DFT results

Task: estimate the r2SCAN result for Ir_Zn in wurtzite ZnO (net spin 0 μB at charge +3 and 1 μB at charge +2) (remark: one charge would lose its carrier to a band).
Answer: mass-weighted atomic displacement between the relaxed +3 and +2 charge states 3.52 amu^½ Å and ΔR_max between charge states +3 and +2 0.21 Å

Task: estimate the r2SCAN result for a vacancy of Zn in ZnTe (F-43m) (net spin 0 μB at charge 0 and 1 μB at charge -1) (remark: the spin is unsure; one charge would lose its carrier to a band).
Answer: mass-weighted atomic displacement between the relaxed 0 and -1 charge states 13.84 amu^½ Å and ΔR_max between charge states 0 and -1 0.65 Å

Q: What does r2SCAN give for Cd_Ga–Cd_Ga in wurtzite GaN (No. 186) (net spin 2 μB at charge 0 and 1 μB at charge -1)?
A: The mass-weighted atomic displacement between the relaxed 0 and -1 charge states is 0.50 amu^½ Å and the ΔR_max between charge states 0 and -1 is 0.03 Å.

Q: What does HISS give for N_Si–Sn_Si in diamond cubic Si (net spin 1 μB at charge 0 and 0 μB at charge -1)?
A: The mass-weighted atomic displacement between the relaxed 0 and -1 charge states is 2.61 amu^½ Å and the ΔR_max between charge states 0 and -1 is 0.26 Å.

Q: What does HISS give for Be_C–O_C in diamond (C) (net spin 0 μB at charge 0 and 1 μB at charge -1)?
A: The mass-weighted atomic displacement between the relaxed 0 and -1 charge states is 1.59 amu^½ Å and the ΔR_max between charge states 0 and -1 is 0.29 Å.

Task: estimate the r2SCAN result for Ta_i in ZB GaAs (net spin 3 μB at charge +2 and 2 μB at charge +1).
Answer: mass-weighted atomic displacement between the relaxed +2 and +1 charge states 2.48 amu^½ Å and ΔR_max between charge states +2 and +1 0.09 Å

Q: What does HISS give for Cu_Ti in rutile TiO2 (net spin 5 μB at charge +2 and 4 μB at charge +1, in a metastable form at charge +1) (remark: the same atoms are lower as another defect; depends on the cell's size)?
A: The mass-weighted atomic displacement between the relaxed +2 and +1 charge states is 2.94 amu^½ Å and the ΔR_max between charge states +2 and +1 is 0.22 Å.

Q: What does HSE06 give for interstitial O near the interface of SiO2 on Si0.75Ge0.25(001) strained to Si (2.4 Å into the amorphous SiO2 from interface 1, bonded to 2 Si at charge 0, bonded to 2 Si at charge -2) (remark: one site in one model; the defect moves or rebonds away from this site; its depth differs with its charge; this method missed its lab check; includes rebonding)?
A: The ΔQ between the relaxed geometries of charge states 0 and -1 is 13.4 amu^½ Å.

Task: estimate the HSE06 result for Cr_In in zincblende InP (net spin 2 μB at charge +1 and 3 μB at charge 0) (remark: may be a broken-symmetry spin state).
Answer: mass-weighted atomic displacement between the relaxed +1 and 0 charge states 2.41 amu^½ Å and ΔR_max between charge states +1 and 0 0.15 Å

Task: estimate the r2SCAN result for P_Al in wurtzite AlN (No. 186) (net spin 1 μB at charge +1 and 0 μB at charge 0, in a metastable form at charge +1) (remark: one charge is never the lowest (negative U)).
Answer: mass-weighted atomic displacement between the relaxed +1 and 0 charge states 2.57 amu^½ Å and ΔR_max between charge states +1 and 0 0.52 Å

Q: What does HSE06 give for a Si vacancy near the HfO2/Si(001) interface (4.6 Å into the Si from interface 2, the lower (001) face of Si against HfO2, at a site bonded to 4 Si) (remark: one site in one model; one charge is only metastable; this method missed its lab check; includes rebonding)?
A: The ΔQ between the relaxed geometries of charge states +2 and 0 is 17.0 amu^½ Å.

Q: What does HISS give for Li_Zn–Li_Zn in monoclinic InGaZnO4 (No. 10) (with its cations ordered, net spin 1 μB at charge +1 and 0 μB at charge 0)?
A: The mass-weighted atomic displacement between the relaxed +1 and 0 charge states is 4.38 amu^½ Å and the ΔR_max between charge states +1 and 0 is 0.31 Å.

Q: What does HISS give for Ni_Y in cubic Y2O3 (No. 206) (on the Y site with 6 O neighbours at a mean 2.28 Å, net spin 2 μB at charge -1 and 1 μB at charge -2, in a metastable form at charge -2)?
A: The mass-weighted atomic displacement between the relaxed -1 and -2 charge states is 8.12 amu^½ Å and the ΔR_max between charge states -1 and -2 is 0.95 Å.

Task: estimate the HISS result for Tc_In in bixbyite In2O3 (No. 206) (on the In site with 6 O neighbours at a mean 2.18 Å, net spin 2 μB at charge +2 and 3 μB at charge +1, in a metastable form at charge +2).
Answer: mass-weighted atomic displacement between the relaxed +2 and +1 charge states 1.75 amu^½ Å and ΔR_max between charge states +2 and +1 0.14 Å

Q: What does HSE06 give for Zn_Ga in monoclinic Ga2O3 (on the Ga site with 4 O neighbours at a mean 1.84 Å, net spin 1 μB at charge 0 and 0 μB at charge -1, in a metastable form at charge -1)?
A: The mass-weighted atomic displacement between the relaxed 0 and -1 charge states is 2.66 amu^½ Å and the ΔR_max between charge states 0 and -1 is 0.19 Å.

Task: estimate the r2SCAN result for N_O–Ta_Hf in monoclinic HfO2 (No. 14) (on the O site with 4 Hf neighbours at a mean 2.20 Å, net spin 1 μB at charge -1 and 2 μB at charge -2) (remark: the pair isn't bound at some charges; one charge would lose its carrier to a band).
Answer: mass-weighted atomic displacement between the relaxed -1 and -2 charge states 1.33 amu^½ Å and ΔR_max between charge states -1 and -2 0.09 Å